Simulation summary

With r2SCAN+rVV10, we obtain for a regular Ga-O bond near the interface of amorphous HfO2 on amorphous InGa3Zn2O8 (2.2 Å into the amorphous InGa3Zn2O8 from interface 1, total charge 0, reaction: Ga-O + NH3 → Ga-NH2 + H-O) (remark: one path at one site in one model; the products have a lower arrangement; not checked against measurements) an energy of the final state relative to the neutral site alone and NH3 in the gas of 0.97 eV.